Computed values

crystal & space group & method & remark & conduction-band effective mass [mₑ] \\
\hline
ZnCdTi4O10 & Amm2 & r2SCAN meta-GGA & doubtful & 1.60 \\
ZnHfO3 & R3c & r2SCAN+D3(BJ)-ATM & - & 0.41 \\
BaCdSe$_2$O$_6$ & R-3, No. 148 & r2SCAN+D3(BJ) & - & 2.39 \\
BaMgS$_2$O$_8$ & R-3, No. 148 & r2SCAN+D3(BJ)-ATM & - & 0.49 \\
CaAlSiN$_3$ & P2$_1$, No. 4 & DFT (PBEsol) & - & 1.05 \\
KAlSi & P-6m2, No. 187 & r2SCAN meta-GGA & - & 0.32 \\
HfSe$_2$Br$_2$ & C2/m, No. 12 & vdW-DF-C09 & - & 0.39 \\
HgZn$_5$S$_4$Te$_2$ & R3, No. 146 & DFT (PBEsol) & - & 0.11 \\
Cu$_2$CdSiSe$_2$Te$_2$ & Fmm2, No. 42 & HSE06 hybrid DFT & - & 0.13 \\
Tl$_2$SnMg$_2$Te$_4$ & C2/m, No. 12 & MS0 & - & 0.25 \\
RbKI$_2$O$_6$ & Pm, No. 6 & r2SCAN meta-GGA & - & 0.49 \\
TiMnSn$_2$O$_8$ & Immm, No. 71 & MS-B86bl & - & 0.42 \\